Computed values

Formula; Symmetry; Case; Functional; Remark; Result
WC; P-6m2; free-standing 0.73 nm thick (11-20) film, 5 atomic layers, 300 K, current along [1-100]; PBEsol on rescaled r²SCAN geometries; "not checked against measurements; functionals differ widely on its moments"; "ballistic Landauer conductance per width 3.04 G₀/nm; area-normalized ballistic conductance 0.325 ×10¹⁵ S/m²; bulk-normalized ballistic conductance per area 1.07; conductivity ratio σ/σ_bulk assuming equal, constant relaxation times 0.586"
cubic Rh; Fm3̄m; free-standing 0.76 nm thick (100) film, 4 atomic layers thick, top surface covered by an ordered fluorine overlayer at 6.9 atoms nm⁻², T = 300 K, current ∥ [011]; DFT (r2SCAN); "not checked against measurements; magnetic here, unlike the bulk, perhaps spuriously; functionals differ widely on its moments"; "ballistic Landauer conductance per unit width at μ − EF = -0.2 eV 15.8 G₀/nm; ballistic Landauer conductance per unit width at μ − EF = -0.1 eV 14.6 G₀/nm; ballistic Landauer conductance per unit width at μ − EF = +0.1 eV 11.8 G₀/nm; ballistic Landauer conductance per unit width at μ − EF = +0.2 eV 11.0 G₀/nm"
MoSi2; I4/mmm; free-standing 0.23 nm thick (110) film, 1 atomic layer, 300 K, current along [1-10]; PBEsol on rescaled r²SCAN geometries; not checked against measurements; "ballistic Landauer conductance per width 5.29 G₀/nm; area-normalized ballistic conductance 1.82 ×10¹⁵ S/m²; bulk-normalized ballistic conductance per area 14.9; conductivity ratio σ/σ_bulk assuming equal, constant relaxation times 21.8; relative contribution of the majority spin channel to the total ballistic conductance 43 %"
Ru; P63/mmc; free-standing 0.94 nm thick (10-10) film, 8 atomic layers, both faces Ru-terminated and cut 0.78 Å above the next layer, 300 K, current along [0001]; PBEsol on rescaled r²SCAN geometries; "not checked against measurements; functionals differ widely on its moments"; "ballistic Landauer conductance per unit width at μ − EF = -0.2 eV 12.6 G₀/nm; ballistic Landauer conductance per unit width at μ − EF = -0.1 eV 14.1 G₀/nm; ballistic Landauer conductance per unit width at μ − EF = +0.1 eV 16.8 G₀/nm; ballistic Landauer conductance per unit width at μ − EF = +0.2 eV 17.6 G₀/nm"
cubic ScAl₃; Pm3̄m; free-standing 3.03 nm thick (110) film, thickness 21 atomic layers, two Al-terminated surfaces, T = 300 K, I ∥ [001]; PBEsol on rescaled r²SCAN geometries; not checked against measurements; "ballistic Landauer conductance per unit width at μ − EF = -0.2 eV 21.7 G₀/nm; ballistic Landauer conductance per unit width at μ − EF = -0.1 eV 21.7 G₀/nm; ballistic Landauer conductance per unit width at μ − EF = +0.1 eV 18.4 G₀/nm; ballistic Landauer conductance per unit width at μ − EF = +0.2 eV 18.4 G₀/nm"
cubic Co; Fm3̄m; free-standing 1.21 nm thick (100) film, d = 7 ML, current parallel to [011], T = 300 K; r²SCAN on rescaled PBEsol geometries; not checked against measurements; "ballistic Landauer conductance per width 19.9 G₀/nm; area-normalized ballistic conductance 1.25 ×10¹⁵ S/m²; bulk-normalized ballistic conductance per area 0.964; conductivity ratio σ/σ_bulk assuming equal, constant relaxation times 0.924; relative contribution of the majority spin channel to the total ballistic conductance 46 %"
orthorhombic PtSi; Pnma; free-standing 1.12 nm thick (100) film, [010] transport at 300 K, 16 atomic layers, two Si-terminated surfaces with an as-cut outer Si–Pt interlayer distance of 0.96 Å; DFT (r2SCAN); not checked against measurements; "ballistic Landauer conductance per width 6.12 G₀/nm; area-normalized ballistic conductance 0.423 ×10¹⁵ S/m²; bulk-normalized ballistic conductance per area 0.984; conductivity ratio σ/σ_bulk assuming equal, constant relaxation times 0.945"
cubic AlIr; Pm3̄m; free-standing 1.91 nm thick (110) film, d = 9 ML, current parallel to [11̄0], T = 300 K; PBEsol + non-self-consistent spin-orbit coupling on rescaled r²SCAN geometries; not checked against measurements; "ballistic Landauer conductance per unit width at μ − EF = -0.2 eV 6.88 G₀/nm; ballistic Landauer conductance per unit width at μ − EF = -0.1 eV 6.30 G₀/nm; ballistic Landauer conductance per unit width at μ − EF = +0.1 eV 6.23 G₀/nm; ballistic Landauer conductance per unit width at μ − EF = +0.2 eV 6.59 G₀/nm"
cubic AlNi; Pm3̄m; free-standing 1.21 nm thick (110) film, 6 atomic layers thick, top surface covered by an ordered oxygen overlayer at 8.6 atoms nm⁻², T = 300 K, current ∥ [11̄0]; DFT (r2SCAN); not checked against measurements; "ballistic Landauer conductance per width 7.65 G₀/nm; area-normalized ballistic conductance 0.488 ×10¹⁵ S/m²; bulk-normalized ballistic conductance per area 0.475; conductivity ratio σ/σ_bulk assuming equal, constant relaxation times 0.318; ballistic conductance ratio G/G_clean (same crystallographic direction) 0.558"
cubic AlRu; Pm3̄m; free-standing 0.45 nm thick (100) film, thickness 3 atomic layers, two Al-terminated surfaces, T = 300 K, I ∥ [010]; PBEsol + non-self-consistent spin-orbit coupling on rescaled r²SCAN geometries; "not checked against measurements; run without spin, though it may be magnetic"; "ballistic Landauer conductance per unit width at μ − EF = -0.2 eV 2.73 G₀/nm; ballistic Landauer conductance per unit width at μ − EF = -0.1 eV 3.20 G₀/nm; ballistic Landauer conductance per unit width at μ − EF = +0.1 eV 5.01 G₀/nm; ballistic Landauer conductance per unit width at μ − EF = +0.2 eV 5.11 G₀/nm"
cubic Ta; Im3̄m; free-standing 0.7 nm thick (110) film, 3 atomic layers thick, top surface covered by an ordered chlorine overlayer at 6.5 atoms nm⁻², T = 300 K, current ∥ [11̄1̄]; PBEsol + non-self-consistent spin-orbit coupling on rescaled r²SCAN geometries; not checked against measurements; "ballistic Landauer conductance per unit width at μ − EF = -0.2 eV 9.25 G₀/nm; ballistic Landauer conductance per unit width at μ − EF = -0.1 eV 8.86 G₀/nm; ballistic Landauer conductance per unit width at μ − EF = +0.1 eV 8.86 G₀/nm; ballistic Landauer conductance per unit width at μ − EF = +0.2 eV 9.20 G₀/nm"
cubic Mo; Im3̄m; free-standing 0.89 nm thick (110) film, d = 4 ML, current parallel to [11̄1̄], T = 300 K; PBEsol + non-self-consistent spin-orbit coupling on rescaled r²SCAN geometries; not checked against measurements; "ballistic Landauer conductance per unit width at μ − EF = -0.2 eV 17.9 G₀/nm; ballistic Landauer conductance per unit width at μ − EF = -0.1 eV 18.2 G₀/nm; ballistic Landauer conductance per unit width at μ − EF = +0.1 eV 20.1 G₀/nm; ballistic Landauer conductance per unit width at μ − EF = +0.2 eV 21.0 G₀/nm"